First-principles data

cubic spinel CuIn5S8 by r2SCAN+rVV10 → E_f -0.75 eV/atom
CsInB2N2 in P-6m2 by r2SCAN+rVV10, from the elastic constants → polycrystalline P-wave velocity V_P 4.66 km/s, v_t (polycrystal) 2.66 km/s, elastic Debye temperature 106 K
MgAlV4O8 in F-43m by r2SCAN (remark: the magnetic order is undecided) → maximum local magnetic moment 1.59 μB, μ_0M_s 0.00 T, abs(P(E_F)) 0.00 %
Gd8MnTa7O32 in C2 by r2SCAN → elastic shear modulus 68 GPa, Young's modulus 179 GPa